First-principles data

Crystal	Space group	Case	Theory	Result
Lu4O4S3	Amm2, No. 38	-	TM	calculated E_gap 2.09 eV
Ir4NiRu4	I4/mmm, No. 139	-	vdW-DF3-opt2	DOS within ~0.2 eV of EF 0.885 states/eV per atom
Al5Co2Ti4	P2/m, No. 10	-	r²SCAN	mean separation ⟨d⟩ between cobalt and its 9 closest neighbors 2.488 Å
HfSTe7Zr3	P3m1, No. 156	Ti substituting for Hf (Ti_Hf), 1 in 4	r²SCAN+D3(BJ)	unit cell dimension a 3.927 Å; length of lattice vector c 26.58 Å; average of the 6 shortest interatomic distances from the doping site 2.805 Å; volume change per atom -0.714 %
Mn5Co6Si	Immm	-	MACE-MPA-0 (machine-learned potential)	lowest zone-center optical phonon frequency (negative if imaginary) 114.7 1/cm
Si3Yb5	P63/mcm, No. 193	(10-11) slab, 9.5 Å film	r²SCAN	average nearest-neighbor distance ⟨dNN⟩ 2.828 Å; film thickness measured between the outermost atomic centers 8.482 Å; separation of the closest pair of atoms 2.634 Å
CoPdP	P4/nmm	(100) surface, 3.6 Å film	GGA-PBEsol	surface energy σ 1.88 J/m²
Au2Mg3Zn4	C2/m, No. 12	(010) slab, 4.3 Å film	r²SCAN	average nearest-neighbor distance ⟨dNN⟩ 2.634 Å; film thickness measured between the outermost atomic centers 2.563 Å; separation of the closest pair of atoms 2.489 Å